At the PBE level, Sn$_{3}$In$_{3}$La$_{2}$ (space group Pmmm) shows a formation energy per atom of -0.55 eV atom⁻¹.
At the r²SCAN+rVV10 level, PdK$_{2}$I$_{6}$ (space group P4/mnc) shows a formation energy per atom of -0.85 eV atom⁻¹.
According to r²SCAN+rVV10, CdBiSe$_{2}$Br (space group C2/m) has a formation energy per atom of -0.68 eV atom⁻¹.
At the r²SCAN+rVV10 level, Sn$_{3}$Hf$_{4}$Te$_{3}$S$_{8}$ (space group P3) shows a formation energy per atom of -1.24 eV atom⁻¹.
At the PBE level, CaC$_{2}$O$_{4}$Cl$_{2}$ (space group Fdd2) shows a formation energy per atom of -1.66 eV atom⁻¹.
According to r²SCAN, FeTa$_{3}$B$_{3}$ (space group Cmcm) has a formation energy per atom of -0.72 eV atom⁻¹.
At the r²SCAN+U level, MnSrO$_{2}$ (space group P2$_{1}$/m) shows a formation energy per atom of -2.44 eV atom⁻¹.
According to PBE, spinel Cr$_{2}$CuTe$_{4}$ has a formation energy per atom of -0.21 eV atom⁻¹.
At the r²SCAN+rVV10 level, Fe$_{2}$CoS$_{6}$ (space group P2$_{1}$) shows a formation energy per atom of -0.53 eV atom⁻¹.
At the r²SCAN level, CuF4 (space group Cmce) shows a formation energy per atom of -1.15 eV atom⁻¹.
At the r²SCAN level, RbSbS2 (space group C2/c) shows a formation energy per atom of -0.86 eV atom⁻¹.
According to r²SCAN, OsTeSe (space group Pca2$_{1}$) has a formation energy per atom of -0.18 eV atom⁻¹.
At the r²SCAN level, CrMnKSe$_{2}$ (space group P4$_{2}$/mmc) shows a formation energy per atom of -0.99 eV atom⁻¹.
According to PBE, Na2WO4 (space group Fddd) has a formation energy per atom of -2.15 eV atom⁻¹. Experimentally, Na2WO4 (cubic, Fd-3m) has a formation enthalpy of -1547 kJ/mol, or -2.291 eV/atom (298 K).
According to r²SCAN+D4, Au$_{3}$Br$_{2}$ (space group Cmcm) has a formation energy per atom of -0.05 eV atom⁻¹.
At the r²SCAN level, Mn$_{4}$ZrP$_{2}$ (space group Cmmm) shows a formation energy per atom of -0.58 eV atom⁻¹.
According to r²SCAN, Tc$_{2}$Ru$_{2}$Ca$_{3}$O$_{12}$ (space group P1) has a formation energy per atom of -2.05 eV atom⁻¹.
According to r²SCAN+rVV10, Li4EuSb2 (space group R-3m) has a formation energy per atom of -0.89 eV atom⁻¹.
According to r²SCAN+rVV10, TaPO$_{2}$N$_{2}$ (space group C2/c) has a formation energy per atom of -1.83 eV atom⁻¹.
According to PBE, MgCs$_{2}$SiO$_{4}$ (space group Cmc2$_{1}$) has a formation energy per atom of -2.38 eV atom⁻¹.
At the r²SCAN level, Mn$_{3}$W$_{3}$B$_{4}$ (space group Amm2) shows a formation energy per atom of -0.40 eV atom⁻¹.
According to r²SCAN+rVV10, emplectite CuBiS$_{2}$ has a formation energy per atom of -0.37 eV atom⁻¹. In the lab, it shows a formation enthalpy of -138.2 kJ/mol, or -0.3581 eV/atom (298 K, EMF).
At the r²SCAN+U level, Mn$_{5}$Cs$_{9}$F$_{24}$ (space group Pmmm) shows a formation energy per atom of -2.97 eV atom⁻¹.
According to r²SCAN+U+rVV10, double perovskite Ba2MnMoO6 (space group Fm-3m) has a formation energy per atom of -2.68 eV atom⁻¹.
At the r²SCAN level, La2ThAl3 (space group P63/mmc) shows a formation energy per atom of -0.33 eV atom⁻¹.
According to r²SCAN, LaNiZn (space group P-62m) has a formation energy per atom of -0.35 eV atom⁻¹.
At the r²SCAN level, NbPbSe$_{2}$ (space group P-6m2) shows a formation energy per atom of -0.84 eV atom⁻¹.
At the r²SCAN+rVV10 level, PbO2 (space group R-3m) shows a formation energy per atom of -0.93 eV atom⁻¹. In the lab, PbO2 (β, tetragonal, P42/mnm) shows a formation enthalpy of -276.6 kJ/mol (298 K).
At the PBE level, vacancy-ordered double perovskite caesium titanium bromide shows a formation energy per atom of -1.54 eV atom⁻¹. When it is measured, the formation enthalpy is -1553 kJ/mol.
At the r²SCAN level, LiNbO3-type magnesium metagermanate shows a formation energy per atom of -2.27 eV atom⁻¹. Experimentally, MgGeO3 (phase not stated) has a formation enthalpy of -1208.3 kJ/mol, or -2.5046 eV/atom (298 K).
At the r²SCAN level, GeNb2O7 (space group C2) shows a formation energy per atom of -2.52 eV atom⁻¹.
At the HSE06 level, TaInSr$_{2}$O$_{6}$ (space group Fm-3m) shows a formation energy per atom of -2.73 eV atom⁻¹.